DFT results

sphalerite (ZnS), point defect P_S, charge state +3, C1 symmetry by r2SCAN (remark: the defect has a further local mode, which wasn't calculated; the cell may be too small) → mean bond length d_P–S from the defect P to its 2 nearest S atoms (64-atom host supercell, 1×1×1 k-mesh) 2.180 Å, total spin magnetic moment 0 Bohr magnetons